First-principles data

With r2SCAN, we obtain for Rh₉La₂B₆ (P6/mmm) a bulk resistivity times mean free path along the axis where the product is largest of 28.9 ×10⁻¹⁶ Ω m². With r2SCAN, we obtain for Al₃CoGd₃Ge₂ (P6̄2m) a bulk resistivity times mean free path along the axis where the product is largest of 43.5 ×10⁻¹⁶ Ω m².